Simulation summary

r2SCAN meta-GGA predicts that tetragonal Al3AgPd4La2 in P-4m2 has a bulk modulus K of 101 GPa.
r2SCAN meta-GGA predicts that hexagonal Hf4C2SbS in P-6m2 has a bulk modulus K of 167 GPa.
r2SCAN meta-GGA predicts that monoclinic SnPdP in P21/c has a bulk modulus K of 110 GPa.
r2SCAN meta-GGA gives orthorhombic NiBiSe in Pmn21 a bulk modulus K of 82 GPa.
r2SCAN meta-GGA gives triclinic W2UNa2O10 in P-1 a bulk modulus K of 60 GPa.
r2SCAN+rVV10 predicts that BiInSe2 in R3m has a bulk modulus K of 30 GPa.
r2SCAN meta-GGA predicts that cubic Rh7Y4As6 in Im-3m has a bulk modulus K of 148 GPa.
r2SCAN meta-GGA gives orthorhombic lanthanum disulfide in Pnma a bulk modulus K of 71 GPa.
r2SCAN meta-GGA gives Fe2Pt5 in C2/c a bulk modulus K of 231 GPa.
r2SCAN meta-GGA predicts that MgPd2CuGa2 in P-3m1 has a bulk modulus K of 90 GPa.
r2SCAN meta-GGA predicts that cubic cobalt distannide in Fm-3m has a bulk modulus K of 104 GPa.
r2SCAN meta-GGA predicts that hexagonal Sn3PdRh2Y3 in P-62m has a bulk modulus K of 110 GPa.
r2SCAN meta-GGA gives Pd9CuSb2 in P4/mmm a bulk modulus K of 166 GPa.
r2SCAN meta-GGA gives La6MgGe2S14 in P3 a bulk modulus K of 64 GPa.
r2SCAN meta-GGA predicts that monoclinic LaCaC4 in C2/m has a bulk modulus K of 76 GPa.
r2SCAN meta-GGA predicts that tetragonal SCBO in I-42m has a bulk modulus K of 79 GPa.